InScRb2Br6 (space group R-3, rhombohedral); PBEsol; orientationally averaged electronic relative permittivity εr,∞ 3.956; zero-frequency electronic refractive index (directional average) 1.989
CdZn3O2SeS (space group P1, triclinic); SevenNet-0 (machine-learned potential); polycrystalline transverse sound velocity 2.135 km/s; Debye temperature derived from elastic moduli 273.8 K